Relaxed structures from a DFT study of these cases:
- an N vacancy with added 2 H near the interface of Al2O3 on GaN(0001)
- an N vacancy near the interface of Al2O3 on GaN(0001)

They can include metastable forms and reference structures, such as a clean host or a free molecule. Learned potentials proposed many of the starting structures, and made any amorphous part.

A periodic cell (Al52Ga75H6N74O79, charge +4, net moment 1 μB), relaxed in HSE06:
286
Lattice="11.4785 0 0 -0.4415 11.47 0 -0.3313 -0.3754 23.6772" pbc="T T T"
N 0.759 10.1 0.038
N 2.463 3.979 0.147
N 10.886 4.787 0.096
N 6.508 0.197 0.221
N 0.28 1.701 0.2
N 6.953 8.575 0.151
N 3.879 9.374 0.218
N 9.128 10.907 0.219
N 8.658 2.498 0.281
N 4.746 6.315 0.285
N 1.648 7.062 0.271
N 10.019 7.842 0.289
O 7.746 5.516 0.421
Ga 5.094 1.473 0.674
Ga 2.1 2.169 0.756
Ga 10.463 3.019 0.816
Ga 4.235 4.508 0.808
Ga 1.183 5.249 0.835
Ga 2.506 10.639 0.761
Ga 10.928 11.346 0.804
Ga 8.271 0.678 0.884
Ga 7.208 3.612 0.853
Ga 9.713 6.072 0.906
Ga 3.414 7.611 0.881
Ga 0.328 8.391 0.861
Ga 8.675 9.122 0.891
Ga 5.63 9.87 0.85
Ga 6.386 6.966 0.998
N 5.156 1.472 2.656
N 2.078 2.21 2.704
N 10.468 2.994 2.746
N 4.272 4.512 2.748
N 2.513 10.642 2.719
N 10.921 11.39 2.742
N 8.261 0.7 2.794
N 7.339 3.745 2.75
N 1.184 5.284 2.762
N 9.581 6.035 2.79
N 3.398 7.586 2.8
N 0.32 8.351 2.784
N 8.698 9.116 2.809
N 5.623 9.879 2.777
N 6.494 6.838 2.859
Ga 6.476 0.211 3.399
Ga 3.404 0.949 3.374
Ga 0.321 1.704 3.393
Ga 8.704 2.485 3.42
Ga 5.574 3.225 3.41
Ga 2.504 3.989 3.396
Ga 10.918 4.757 3.446
Ga 7.809 5.525 3.428
Ga 4.702 6.295 3.441
Ga 1.632 7.067 3.439
Ga 10.033 7.846 3.44
Ga 3.84 9.384 3.412
Ga 0.768 10.137 3.427
Ga 9.162 10.903 3.436
Ga 6.943 8.638 3.486
N 6.496 0.208 5.338
N 3.409 0.958 5.324
N 0.326 1.712 5.338
N 5.614 3.245 5.339
N 2.515 4.008 5.342
N 7.829 5.541 5.348
N 8.719 2.49 5.351
N 10.921 4.772 5.373
N 4.73 6.314 5.366
N 1.64 7.069 5.375
N 10.042 7.838 5.37
N 6.951 8.627 5.4
N 3.848 9.383 5.352
N 0.764 10.131 5.364
N 9.168 10.905 5.369
Ga 11.374 -0.063 6.024
Ga 8.27 0.7 5.992
Ga 5.166 1.464 5.99
Ga 2.084 2.221 5.993
Ga 10.491 2.981 6.005
Ga 7.388 3.758 5.983
Ga 4.286 4.522 5.969
Ga 1.206 5.286 6.021
Ga 9.594 6.053 6
Ga 6.51 6.826 5.987
Ga 3.406 7.601 5.997
Ga 0.327 8.353 6.026
Ga 8.733 9.125 6.023
Ga 5.609 9.902 6.004
Ga 2.522 10.652 6.002
N 8.286 0.695 7.937
N 5.172 1.473 7.933
N 7.409 3.767 7.919
N 4.305 4.538 7.902
N 9.599 6.056 7.934
N 6.533 6.843 7.918
N 3.416 7.612 7.943
N 5.618 9.912 7.946
N -0.085 -0.069 7.978
N 2.088 2.225 7.951
N 10.51 2.978 7.952
N 1.211 5.289 7.985
N 0.341 8.351 7.978
N 8.757 9.127 7.96
N 2.519 10.657 7.95
Ga 8.732 2.48 8.549
Ga 5.636 3.265 8.515
Ga 2.563 4.003 8.55
Ga 4.762 6.331 8.504
Ga 6.97 8.643 8.536
Ga 6.517 0.225 8.581
Ga 3.412 0.956 8.585
Ga 0.338 1.699 8.634
Ga 10.891 4.776 8.58
Ga 7.838 5.557 8.567
Ga 1.666 7.086 8.598
Ga 10.056 7.821 8.604
Ga 3.85 9.405 8.577
Ga 0.782 10.123 8.65
Ga 9.186 10.915 8.611
N 5.65 3.284 10.447
N 4.787 6.351 10.424
N 6.51 0.27 10.542
N 8.749 2.487 10.48
N 2.607 3.998 10.517
N 10.869 4.776 10.543
N 7.821 5.561 10.522
N 6.99 8.693 10.466
N 3.845 9.436 10.536
N 3.406 0.963 10.554
N 0.346 1.676 10.634
N 1.696 7.058 10.593
N 10.068 7.795 10.551
N 0.809 10.083 10.64
N 9.215 10.931 10.566
Ga 1.214 5.231 10.975
Ga 5.168 1.543 11.095
Ga 10.476 2.972 11.138
Ga 7.42 3.755 11.05
Ga 4.386 4.586 11.052
Ga 6.527 6.891 11.069
Ga 3.496 7.624 11.076
Ga 8.773 9.146 11.1
Ga 5.647 9.94 11.075
Ga 8.299 0.726 11.201
Ga 2.111 2.243 11.163
Ga 0.335 8.287 11.244
Ga -0.08 -0.137 11.33
Ga 9.541 6.053 11.261
Ga 2.54 10.685 11.251
H 8.365 0.791 12.758
O 1.06 4.953 12.803
O 6.658 7.373 12.84
O 4.825 1.995 12.903
O 7.385 3.383 12.882
O 4.8 4.781 12.913
O 3.966 7.559 12.859
O 9.083 9.035 12.935
O 5.413 9.977 12.917
O 1.939 2.326 13.096
O 10.469 2.95 13.077
O 9.088 6.16 13.12
O 0.246 7.961 13.148
O -0.261 10.842 13.168
O 2.619 11.126 13.262
Al 5.714 3.374 13.705
Al 0.638 3.453 13.719
Al 8.209 7.694 13.665
Al 4.071 6.106 13.835
Al 0.833 6.411 13.772
Al 5.395 8.327 13.807
Al 8.805 2.832 13.889
Al 4.227 10.719 13.972
Al 3.42 1.974 14.056
Al 10.546 9.287 14.066
Al 1.441 -0.152 14.409
O 2.43 6.246 14.575
O 8.651 1.348 14.939
O 4.195 3.354 14.916
O -0.237 5.587 14.867
Al 9.434 5.756 14.884
O 6.967 8.587 14.878
O 5.26 0.55 15.021
O 5.122 6.798 15.032
O 4.289 9.319 15.005
O 9.093 4.015 15.143
O 9.587 7.671 15.067
O 6.705 2.943 15.193
O 0.711 9.793 15.299
O 9.409 10.221 15.314
O 0.223 0.922 15.381
O 1.069 3.452 15.443
O 2.708 1.014 15.494
Al 6.908 1.153 15.606
Al 10.029 0.447 15.664
O 7.605 5.908 15.715
Al 7.903 9.611 15.992
Al 6.514 7.259 16.128
Al 7.55 4.178 16.231
Al 2.485 6.403 16.289
Al 0.052 4.728 16.418
Al 1.167 1.958 16.518
Al 4.356 0.841 16.625
Al 4.429 3.805 16.579
O 7.088 11.054 16.564
Al 4.032 9.055 16.683
O 2.483 8.111 16.773
O 9.948 5.802 16.916
Al 9.618 7.563 16.904
Al 1.018 9.197 16.906
O 3.534 5.239 17.087
O 7.97 8.217 17.101
O 6.033 1.414 17.213
O 5.974 4.349 17.261
O 1.206 5.729 17.286
O 9.899 0.847 17.381
O 3.75 2.4 17.439
O 5.298 7.966 17.357
O -0.588 8.68 17.416
O 3.9 10.679 17.433
O -0.165 3.26 17.493
O 8.578 3.769 17.704
Al 9.725 2.499 17.889
Al 7.036 0.362 18.116
O 1.405 1.412 18.248
Al 9.2 5.348 18.511
O 1.611 9.832 18.499
Al 2.6 5.372 18.663
Al 5.805 4.621 18.983
O 9.702 7.164 19.039
O 8.175 1.25 19.116
Al 5.02 7.559 19.069
Al 10.274 9.13 19.07
O 8.643 10.004 19.106
Al 1.514 -0.068 19.237
Al 9.812 0.258 19.213
Al 3.402 2.355 19.202
O 5.854 10.675 19.218
O -0.611 10.846 19.237
O 2.162 3.748 19.271
O 4.525 5.884 19.328
Al 4.044 10.563 19.345
Al 0.323 3.373 19.355
O 10.769 4.905 19.413
O 7.475 5.274 19.362
O 3.727 8.733 19.419
O 3.419 0.555 19.575
O 10.321 2.258 19.593
O 1.702 6.617 19.587
Al 1.937 8.408 19.701
O 5.02 3.208 19.822
Al -0.165 6.61 19.819
Al 7.108 9.565 19.761
O 6.464 7.978 19.946
O 0.124 8.443 20.085
Al 8.753 2.104 20.65
O 1.552 -0.311 21.12
Al 7.707 5.222 21.071
O 9.463 0.491 21.165
O 0.539 3.592 21.293
O 3.954 10.584 21.33
O 3.256 2.214 21.413
O 8.96 3.969 21.365
O 2.017 8.642 21.512
O 7.301 9.685 21.536
Al 4.869 3.333 21.644
O 10.802 6.299 21.56
Al 3.129 0.395 21.661
O 3.527 4.661 21.669
O 6.076 4.919 21.741
O 10.021 9.213 21.716
O 8.03 6.831 21.761
O 4.817 7.645 21.772
Al 0.442 9.573 21.758
Al 10.608 4.53 21.873
Al 6.634 8.05 21.875
Al 2.177 3.566 21.96
Al 3.636 8.993 22.047
Al 4.59 5.94 22.122
Al 9.646 7.503 22.135
Al 8.79 10.483 22.054
H 6.22 -0.24 22.881
H -0.073 1.3 22.858
H 8.227 2.096 22.937
H 1.31 6.743 22.932
H 7.089 5.128 23.174
N 3.048 0.524 23.64
N 5.208 2.9 23.598

A periodic cell (Al52Ga75H6N74O79, charge +3), relaxed in HSE06:
286
Lattice="11.4785 0 0 -0.4415 11.47 0 -0.3313 -0.3754 23.6772" pbc="T T T"
N 0.787 10.1 0.025
N 8.722 2.5 0.136
N 2.555 3.997 0.075
N 10.921 4.787 0.072
N 0.339 1.697 0.192
N 4.763 6.244 0.175
N 1.678 7.06 0.236
N 6.974 8.524 0.17
N 3.913 9.37 0.17
N 6.544 0.173 0.263
N 10.027 7.839 0.295
N 9.147 10.894 0.293
N 5.671 3.218 0.368
H 7.775 5.431 0.509
Ga 2.161 2.189 0.727
Ga 2.541 10.633 0.735
Ga 5.135 1.384 0.828
Ga 10.495 3.007 0.782
Ga 4.276 4.495 0.839
Ga 1.238 5.232 0.778
Ga 3.457 7.594 0.817
Ga 0.361 8.387 0.832
Ga 5.66 9.835 0.845
Ga 10.965 11.345 0.805
Ga 8.307 0.725 0.887
Ga 7.438 3.663 0.946
Ga 9.828 6.075 0.933
Ga 6.409 6.876 0.919
Ga 8.686 9.101 0.922
N 2.123 2.206 2.685
N 10.509 2.98 2.726
N 1.225 5.264 2.721
N 3.443 7.565 2.747
N 2.546 10.628 2.699
N 10.958 11.381 2.74
N 8.293 0.706 2.801
N 5.186 1.429 2.757
N 7.427 3.742 2.825
N 4.31 4.497 2.764
N 9.627 6.025 2.798
N 6.529 6.792 2.797
N 0.355 8.336 2.758
N 8.726 9.098 2.828
N 5.656 9.856 2.771
Ga 6.523 0.177 3.428
Ga 3.418 0.928 3.397
Ga 0.364 1.697 3.379
Ga 5.626 3.213 3.419
Ga 2.539 3.978 3.395
Ga 10.969 4.734 3.437
Ga 4.738 6.28 3.427
Ga 1.672 7.048 3.4
Ga 10.074 7.841 3.442
Ga 3.868 9.364 3.39
Ga 0.803 10.121 3.413
Ga 9.193 10.895 3.428
Ga 8.771 2.466 3.459
Ga 7.858 5.527 3.45
Ga 6.965 8.6 3.462
N 3.425 0.942 5.333
N 0.354 1.701 5.324
N 5.647 3.232 5.344
N 2.542 3.992 5.335
N 4.761 6.3 5.346
N 1.668 7.048 5.337
N 3.871 9.365 5.329
N 0.791 10.113 5.345
N 6.528 0.185 5.353
N 8.756 2.472 5.378
N 10.952 4.755 5.361
N 7.86 5.535 5.36
N 10.071 7.819 5.361
N 6.973 8.6 5.376
N 9.192 10.889 5.359
Ga -0.078 -0.076 6.009
Ga 8.298 0.679 6.006
Ga 5.19 1.447 5.988
Ga 2.106 2.209 6.001
Ga 10.528 2.968 6.019
Ga 7.417 3.745 5.993
Ga 4.312 4.508 5.966
Ga 1.235 5.273 6.016
Ga 9.629 6.037 6.004
Ga 6.533 6.812 5.992
Ga 3.429 7.581 5.976
Ga 0.358 8.332 6.006
Ga 8.755 9.106 6.008
Ga 5.633 9.876 5.994
Ga 2.546 10.632 5.998
N 8.298 0.677 7.94
N 5.182 1.459 7.923
N 2.101 2.213 7.948
N 7.422 3.752 7.923
N 4.318 4.524 7.894
N 9.62 6.035 7.932
N 6.545 6.829 7.914
N 3.429 7.587 7.909
N 0.357 8.326 7.945
N 8.772 9.105 7.939
N 5.635 9.891 7.925
N 2.538 10.639 7.935
N -0.069 -0.082 7.953
N 10.531 2.966 7.96
N 1.227 5.274 7.97
Ga 8.748 2.462 8.55
Ga 5.642 3.249 8.519
Ga 4.772 6.317 8.503
Ga 6.986 8.63 8.534
Ga 6.519 0.207 8.578
Ga 3.423 0.942 8.59
Ga 0.356 1.678 8.64
Ga 2.576 3.991 8.558
Ga 10.916 4.765 8.597
Ga 7.853 5.546 8.566
Ga 1.683 7.07 8.59
Ga 10.076 7.805 8.596
Ga 3.868 9.372 8.555
Ga 0.793 10.097 8.62
Ga 9.204 10.893 8.597
N 5.642 3.27 10.446
N 4.788 6.34 10.415
N 6.49 0.256 10.527
N 3.398 0.95 10.548
N 8.752 2.469 10.474
N 2.611 3.989 10.514
N 7.824 5.554 10.511
N 10.08 7.779 10.536
N 6.998 8.683 10.454
N 3.86 9.387 10.485
N 9.224 10.91 10.535
N 0.35 1.652 10.631
N 10.888 4.769 10.56
N 1.704 7.046 10.562
N 0.804 10.044 10.575
Ga 7.417 3.744 11.024
Ga 1.234 5.235 11.008
Ga 5.151 1.533 11.115
Ga 10.483 2.954 11.128
Ga 4.387 4.584 11.068
Ga 6.522 6.883 11.068
Ga 3.494 7.6 11.092
Ga 8.781 9.129 11.088
Ga 5.638 9.921 11.073
Ga 8.292 0.692 11.177
Ga 2.106 2.238 11.184
Ga 0.348 8.264 11.24
Ga 2.543 10.621 11.188
Ga 9.542 6.051 11.264
Ga -0.506 11.289 11.305
H 8.317 0.674 12.716
O 7.365 3.396 12.848
O 1.182 5.02 12.839
O 6.589 7.398 12.826
O 4.766 2.046 12.926
O 4.816 4.825 12.908
O 3.869 7.505 12.893
O 9.078 9.002 12.913
O 5.332 9.953 12.886
O 10.443 3.009 13.046
O 1.895 2.439 13.1
O 9.02 6.183 13.093
O 0.264 7.915 13.138
O -0.238 10.752 13.107
O 2.578 10.87 13.06
Al 8.145 7.704 13.644
Al 5.713 3.413 13.706
Al 0.558 3.573 13.767
Al 5.312 8.345 13.801
Al 8.786 2.899 13.852
Al 4.021 6.079 13.923
Al 0.879 6.423 13.878
Al 4.157 10.783 13.949
Al 10.573 9.222 14.046
Al 3.355 2.151 14.061
Al 1.137 11.188 14.301
O 8.697 1.337 14.732
O -0.326 5.463 14.73
O 2.43 6.212 14.785
O 5.553 0.449 14.923
O 4.14 3.537 14.906
Al 9.379 5.789 14.851
O 6.973 8.627 14.851
O 5.109 6.849 15.047
O 4.224 9.355 14.984
O 3.109 0.713 15.119
O 9.054 4.039 15.13
O 9.64 7.687 15.074
O 0.433 0.847 15.178
O 6.715 2.959 15.166
O 9.477 10.246 15.219
O 0.758 9.694 15.253
Al 10.16 0.492 15.356
Al 7.05 1.149 15.531
O 0.838 3.407 15.519
O 7.581 5.96 15.588
Al 7.998 9.619 15.928
Al 6.529 7.311 16.094
Al 7.536 4.227 16.183
Al 4.521 0.787 16.428
Al -0.091 4.802 16.422
Al 2.365 6.401 16.545
O 7.272 11.08 16.521
Al 0.499 1.984 16.627
Al 4.32 3.892 16.613
Al 4.028 9.086 16.661
O 10.287 1.33 16.896
O 9.785 5.791 16.898
O 2.519 8.15 16.9
Al 0.999 9.181 16.899
Al 9.661 7.577 16.952
O 6.132 1.401 17.141
O 5.911 4.565 17.105
O 0.78 6.143 17.074
O 8.007 8.254 17.079
O 3.775 2.303 17.163
O 5.336 8.046 17.343
O 3.28 5.139 17.408
O 10.818 8.849 17.44
O 3.939 10.719 17.423
O -0.232 3.472 17.671
O 8.484 3.785 17.725
Al 7.146 0.347 18.027
Al 9.583 2.448 18.048
O 1.457 1.359 18.098
Al 9.134 5.343 18.535
O 1.564 9.878 18.509
Al 2.988 2.205 18.693
O 8.446 1.19 18.783
Al 5.847 4.776 18.831
O 9.722 7.177 18.985
Al 5.073 7.715 19.052
Al 10.247 9.263 19.102
O 5.882 10.789 19.221
Al 1.475 -0.048 19.259
O 2.078 3.626 19.337
Al 2.938 5.269 19.314
Al 4.052 10.664 19.309
O 4.826 3.423 19.367
O 7.469 5.294 19.436
O 4.659 6.048 19.37
O 3.742 8.821 19.44
O 8.657 10.097 19.395
O -0.672 10.99 19.359
Al 0.231 3.443 19.454
O 1.688 6.612 19.521
O 3.361 0.652 19.586
O 10.512 2.144 19.618
O 10.592 4.903 19.642
Al 9.796 0.472 19.705
Al 1.936 8.423 19.65
Al -0.188 6.648 19.804
Al 7.074 9.694 19.885
O 6.496 8.08 19.97
O 0.103 8.499 20.088
Al 5.183 3.016 21.001
O 1.589 -0.249 21.161
Al 7.568 5.145 21.18
O 3.126 5.072 21.258
O 3.977 10.64 21.299
O 9.186 0.627 21.442
O 6.577 2.123 21.448
O 0.547 3.625 21.355
O 2.031 8.666 21.469
O 3.563 2.346 21.565
O 8.813 3.916 21.596
O 5.862 4.735 21.582
O 10.787 6.356 21.58
Al 3.209 0.485 21.659
Al 0.465 9.593 21.745
O 7.208 9.716 21.668
Al 10.558 4.554 21.799
O 7.963 6.776 21.807
O 4.819 7.619 21.767
O 9.983 9.237 21.763
Al 8.242 2.146 21.918
Al 2.268 3.635 21.855
Al 6.606 8.032 21.895
Al 4.507 5.872 21.975
Al 3.66 9.016 21.978
Al 9.597 7.506 22.14
Al 8.726 10.461 22.15
H -0.002 1.306 22.849
H 6.207 -0.21 22.92
H 1.332 6.728 22.895
H 5.539 2.712 23.061
N 3.115 0.534 23.657

A periodic cell (Al52Ga75H6N74O79, charge +3), relaxed in HSE06:
286
Lattice="11.4785 0 0 -0.4415 11.47 0 -0.3313 -0.3754 23.6772" pbc="T T T"
N 0.782 10.116 0.01
N 3.399 0.898 0.067
N 8.675 2.503 0.089
N 2.534 3.995 0.08
N 10.902 4.794 0.066
N 0.31 1.706 0.188
N 4.719 6.262 0.197
N 1.661 7.069 0.241
N 6.964 8.511 0.169
N 3.891 9.382 0.188
N 6.52 0.175 0.251
N 5.629 3.253 0.294
N 10.036 7.851 0.298
N 9.128 10.895 0.284
H 7.841 5.449 0.523
Ga 5.133 1.419 0.807
Ga 2.119 2.212 0.759
Ga 10.451 3.015 0.757
Ga 4.249 4.514 0.844
Ga 1.217 5.24 0.774
Ga 3.438 7.598 0.826
Ga 0.354 8.396 0.839
Ga 5.65 9.831 0.842
Ga 2.52 10.613 0.788
Ga 10.945 11.35 0.797
Ga 8.285 0.731 0.868
Ga 7.396 3.678 0.895
Ga 9.781 6.078 0.914
Ga 6.376 6.874 0.909
Ga 8.673 9.095 0.913
N 5.175 1.446 2.738
N 2.099 2.216 2.703
N 10.484 2.986 2.706
N 1.21 5.272 2.719
N 2.53 10.63 2.73
N 10.944 11.387 2.734
N 8.278 0.712 2.785
N 7.403 3.748 2.786
N 4.29 4.504 2.77
N 9.613 6.034 2.789
N 6.514 6.796 2.792
N 3.426 7.575 2.758
N 0.346 8.349 2.763
N 8.714 9.104 2.82
N 5.644 9.863 2.769
Ga 6.509 0.186 3.416
Ga 3.408 0.941 3.395
Ga 0.338 1.706 3.377
Ga 8.746 2.477 3.438
Ga 5.613 3.225 3.412
Ga 2.521 3.991 3.402
Ga 10.95 4.742 3.423
Ga 7.843 5.529 3.432
Ga 4.725 6.288 3.425
Ga 1.658 7.055 3.403
Ga 10.062 7.845 3.434
Ga 3.86 9.367 3.401
Ga 0.784 10.129 3.426
Ga 9.176 10.901 3.418
Ga 6.955 8.603 3.455
N 6.519 0.193 5.344
N 3.418 0.95 5.332
N 0.341 1.708 5.322
N 5.639 3.238 5.338
N 2.532 4 5.34
N 7.851 5.537 5.347
N 4.753 6.306 5.346
N 1.658 7.055 5.339
N 3.865 9.372 5.336
N 8.744 2.479 5.362
N 10.942 4.76 5.352
N 10.062 7.826 5.356
N 6.965 8.606 5.371
N 0.78 10.122 5.355
N 9.182 10.897 5.352
Ga 11.387 -0.069 6.01
Ga 8.289 0.687 5.997
Ga 5.183 1.454 5.985
Ga 2.096 2.215 5.997
Ga 10.515 2.976 6.011
Ga 7.409 3.752 5.985
Ga 4.305 4.514 5.963
Ga 1.223 5.28 6.013
Ga 9.619 6.042 5.994
Ga 6.527 6.816 5.983
Ga 3.421 7.586 5.975
Ga 0.348 8.338 6.006
Ga 8.747 9.112 6.001
Ga 5.628 9.883 5.992
Ga 2.54 10.641 5.999
N 8.294 0.683 7.935
N 5.18 1.464 7.922
N 2.099 2.218 7.946
N 7.42 3.757 7.917
N 4.317 4.527 7.891
N 9.618 6.04 7.925
N 6.545 6.833 7.906
N 3.426 7.593 7.907
N 0.354 8.332 7.945
N 8.77 9.112 7.935
N 5.634 9.898 7.925
N 2.536 10.646 7.938
N -0.074 -0.075 7.954
N 10.528 2.972 7.955
N 1.223 5.279 7.968
Ga 8.746 2.468 8.546
Ga 5.642 3.253 8.515
Ga 4.77 6.324 8.494
Ga 6.984 8.634 8.528
Ga 6.517 0.213 8.578
Ga 3.422 0.949 8.59
Ga 0.354 1.685 8.636
Ga 2.574 3.996 8.553
Ga 10.914 4.771 8.592
Ga 7.851 5.55 8.559
Ga 1.682 7.076 8.586
Ga 10.073 7.809 8.59
Ga 3.866 9.377 8.553
Ga 0.79 10.103 8.617
Ga 9.2 10.899 8.594
N 5.649 3.272 10.443
N 4.791 6.347 10.404
N 7.002 8.684 10.449
N 6.492 0.261 10.532
N 8.757 2.474 10.472
N 2.615 3.995 10.51
N 7.828 5.556 10.506
N 10.082 7.782 10.532
N 3.863 9.389 10.486
N 9.226 10.914 10.536
N 3.403 0.956 10.552
N 0.356 1.658 10.629
N 10.894 4.773 10.557
N 1.708 7.052 10.559
N 0.807 10.05 10.573
Ga 7.423 3.747 11.024
Ga 1.24 5.242 11.004
Ga 5.154 1.541 11.121
Ga 10.489 2.959 11.124
Ga 4.395 4.591 11.055
Ga 6.524 6.884 11.06
Ga 3.498 7.6 11.095
Ga 8.784 9.132 11.084
Ga 5.643 9.921 11.07
Ga 8.296 0.698 11.177
Ga 2.111 2.246 11.185
Ga 0.352 8.267 11.233
Ga 2.548 10.625 11.186
Ga -0.06 -0.175 11.301
Ga 9.546 6.052 11.257
H 8.331 0.695 12.718
O 1.2 5.037 12.837
O 6.6 7.391 12.819
O 4.777 2.069 12.936
O 7.386 3.398 12.853
O 4.854 4.842 12.878
O 3.875 7.486 12.896
O 9.086 8.998 12.909
O 5.348 9.939 12.884
O 10.46 3.014 13.045
O 1.908 2.461 13.101
O 9.03 6.174 13.09
O 0.272 7.922 13.137
O -0.226 10.761 13.106
O 2.595 10.862 13.059
Al 8.155 7.696 13.635
Al 5.734 3.437 13.699
Al 8.809 2.896 13.849
Al 0.568 3.595 13.768
Al 5.318 8.325 13.797
Al 4.025 6.052 13.93
Al 0.889 6.433 13.882
Al 4.176 10.774 13.944
Al 10.588 9.225 14.031
Al 3.367 2.197 14.071
Al 1.165 11.194 14.292
O -0.311 5.445 14.727
O 8.72 1.345 14.752
Al 9.387 5.774 14.847
O 2.433 6.227 14.798
O 6.988 8.607 14.85
O 5.568 0.445 14.918
O 4.149 3.629 14.878
O 5.12 6.829 15.049
O 4.235 9.342 14.976
O 3.123 0.74 15.108
O 9.063 4.029 15.134
O 9.661 7.673 15.065
O 0.463 0.845 15.181
O 6.704 2.963 15.182
O 9.501 10.239 15.212
O 0.789 9.705 15.252
Al 10.187 0.484 15.359
Al 7.06 1.15 15.529
O 0.864 3.403 15.519
O 7.593 5.945 15.595
Al 8.02 9.601 15.915
Al 6.54 7.295 16.099
Al 7.547 4.216 16.207
Al 4.534 0.794 16.42
Al -0.073 4.79 16.428
O 7.29 11.065 16.495
Al 0.541 1.978 16.623
Al 4.363 3.951 16.598
Al 2.369 6.404 16.561
Al 4.041 9.076 16.653
O 10.345 1.293 16.915
O 9.801 5.78 16.902
Al 9.693 7.567 16.929
O 2.523 8.157 16.924
Al 1.018 9.198 16.897
O 3.784 2.353 17.075
O 0.783 6.138 17.084
O 8.039 8.244 17.072
O 6.146 1.375 17.15
O 5.947 4.56 17.175
O 5.347 8.041 17.342
O 3.3 5.158 17.411
O 10.844 8.844 17.432
O 3.941 10.711 17.398
O -0.187 3.44 17.674
O 8.526 3.76 17.721
Al 7.172 0.302 18.006
Al 9.618 2.424 18.043
O 1.57 1.311 18.154
Al 9.145 5.325 18.533
O 1.594 9.931 18.517
Al 3.063 2.276 18.635
O 8.451 1.182 18.755
Al 5.86 4.763 18.926
O 9.755 7.2 18.987
Al 5.068 7.705 19.053
Al 10.195 9.178 19.095
Al 1.322 -0.084 19.227
O 5.917 10.747 19.207
O 2.08 3.631 19.315
Al 4.109 10.686 19.272
O 10.725 10.935 19.34
O 4.763 3.45 19.396
Al 2.965 5.26 19.353
O 7.514 5.295 19.428
O 4.658 6.048 19.388
O 3.761 8.849 19.435
O 8.626 10.056 19.378
O 4.014 0.952 19.496
Al 0.245 3.435 19.47
O 1.718 6.625 19.524
O 10.546 2.1 19.608
O 10.61 4.903 19.623
Al 9.752 0.449 19.705
Al 1.962 8.438 19.65
Al -0.151 6.64 19.798
Al 7.069 9.637 19.895
O 6.494 8.029 19.97
O 0.122 8.51 20.074
Al 4.981 2.171 20.544
O 1.616 -0.216 21.058
Al 7.63 5.226 21.184
O 6.514 2.012 21.305
O 3.13 5.061 21.277
O 3.904 10.682 21.318
O 9.142 0.616 21.423
O 0.551 3.62 21.351
O 2.028 8.697 21.467
O 3.426 2.2 21.56
O 8.815 3.905 21.568
O 10.832 6.355 21.575
O 6.025 5.053 21.718
O 10.008 9.271 21.749
Al 0.453 9.584 21.722
O 7.193 9.686 21.67
Al 10.561 4.547 21.802
O 8.073 6.86 21.765
O 4.791 7.656 21.777
Al 3.112 0.425 21.854
Al 8.164 2.146 21.861
Al 2.283 3.616 21.857
Al 6.607 7.977 21.893
Al 4.532 5.872 21.982
Al 3.654 9.027 21.997
Al 9.662 7.532 22.142
Al 8.7 10.454 22.144
H -0.024 1.33 22.845
H 6.194 -0.215 22.909
H 1.322 6.731 22.9
H 5.392 2.895 22.959
